Computed values

Mg5Ge in R32, No. 155, In(Mg) (next to 3 Ge and 9 Mg), 1 in 20; SCAN (remark: doubtful); density of states within about 0.4 eV of the Fermi energy 0.431 states/eV per atom
Al2Ru4NbTi in R-3m, No. 166, (10-10) surface, 5.0 Å film; DFT-PBE; density of states within about 0.2 eV of the Fermi energy 0.757 states/eV per atom
Ga4AlAs5 in I-4; PET-MAD-S 1.6+D3(BJ) (machine-learned potential); atomic volume 22.5 Å³ per atom
Ru2GeSi, (100) thin film, about 10 Å thick; DFT-PBE; workfunction 4.57 eV